Computed values

a bilayer of boron phosphide on MoSSe (Se-Mo-S from the bottom) in AbA Ab stacking, sites lettered from the bottom, anions in capitals, strained to a common lattice by HSE06-D3(BJ) on r2SCAN+rVV10 geometries (remark: not checked against measurements) => out-of-plane potential difference (top minus bottom, in vacuum) -694.8 mV
SnSSe (S/Sn/Se, bottom to top) atop monolayer ZrSe$_2$, AbC CaB stacking, sites labeled bottom to top, uppercase for anions and lowercase for cations, strained to the same lattice parameter by rev-vdW-DF2 (remark: not checked against measurements; rough, as the gap is nearly or fully closed) => out-of-plane potential difference (top minus bottom, in vacuum) 360.5 mV
a parallel bilayer of GaSe-type AlS on GaS midway between AbbA BccB and AbbA CaaC stacking, sites lettered from the bottom, anions in capitals, strained to a common lattice by HSE06-D3(BJ) on r2SCAN+rVV10 geometries (remark: not checked against measurements) => out-of-plane potential difference (top minus bottom, in vacuum) 16.1 mV
a bilayer of SnSSe (S-Sn-Se from the bottom) on SnSe2 midway between AbC AcB and AbC BaC stacking, sites lettered from the bottom, anions in capitals, strained to a common lattice by rev-vdW-DF2 (remark: not checked against measurements) => out-of-plane potential difference (top minus bottom, in vacuum) 218.5 mV
a bilayer of ZrSSe (Se-Zr-S from the bottom) on PtSe2 in AbC CbA stacking, sites lettered from the bottom, anions in capitals, strained to a common lattice by rev-vdW-DF2 (remark: not checked against measurements) => out-of-plane potential difference (top minus bottom, in vacuum) -144.6 mV
bilayer of PtSSe (S-Pt-Se from the bottom) in AbC CaB stacking, stacking order: bottom → top, anions: uppercase by HSE06-D3(BJ) on r2SCAN+rVV10 geometries (remark: not checked against measurements) => out-of-plane potential difference (top minus bottom, in vacuum) 1497.4 mV
parallel bilayer of GaSe-type AlS on HfS$_2$ in AbC BccB stacking, sites labeled bottom to top, uppercase for anions and lowercase for cations, strained to the same lattice parameter by HSE06-D3(BJ) on r2SCAN+rVV10 geometries (remark: not checked against measurements) => out-of-plane potential difference (top minus bottom, in vacuum) 0.1 mV
a bilayer of PtSSe (Se-Pt-S from the bottom) on PtSe2 midway between AbC AcB and AbC BaC stacking, sites lettered from the bottom, anions in capitals, strained to a common lattice by HSE06-D3(BJ) on r2SCAN+rVV10 geometries (remark: not checked against measurements) => out-of-plane potential difference (top minus bottom, in vacuum) -749.8 mV
antiparallel bilayer of CdI2-type ZnBr2 on GaSe in AbbA CbA stacking, sites labeled bottom to top, uppercase for anions and lowercase for cations, strained to the same lattice parameter by rev-vdW-DF2 (remark: not checked against measurements) => out-of-plane potential difference (top minus bottom, in vacuum) 85.1 mV, interlayer shear phonon frequency with the layers treated as rigid 13.7 cm^-1, layer-breathing mode (LBM) frequency for rigid layers 26.2 cm^-1
SnSSe (Se/Sn/S, bottom to top) atop monolayer ZrS$_2$, AbC AcB stacking, sites labeled bottom to top, uppercase for anions and lowercase for cations, strained to the same lattice parameter by HSE06-D3(BJ) on r2SCAN+rVV10 geometries (remark: not checked against measurements) => out-of-plane potential difference (top minus bottom, in vacuum) -282.9 mV
bilayer of GaSe-type GaInSe2 (Se-Ga-In-Se from the bottom) in AbbA BccB stacking, stacking order: bottom → top, anions: uppercase by HSE06-D3(BJ) on r2SCAN+rVV10 geometries (remark: not checked against measurements) => out-of-plane potential difference (top minus bottom, in vacuum) -507.3 mV